Simulation summary

[r²SCAN] hexagonal Ru (P63/mmc), pair of substitutional tungsten (replacing ruthenium) and interstitial oxygen atoms, pair at 1.92 Å in a cell of 96 lattice sites, no bridging host atoms, 3 Ru in the first shell of O: minimum O-Ru distance = 1.87 Å